formula & space group & system & method & result \\
\hline
tetragonal YBi2O4Cl & P4/mmm, No. 123 & - & DFT (r2SCAN) & mean longitudinal polar phonon 48 meV \\
monoclinic Sr2Cu(PO4)2 & C2/m, No. 12 & temp. 300 K & DFT (r2SCAN) & lattice thermal conductivity (a) 3.1 W/(m K); lattice thermal conductivity (b) 3.3 W/(m K); lattice thermal conductivity (c) 2.5 W/(m K) \\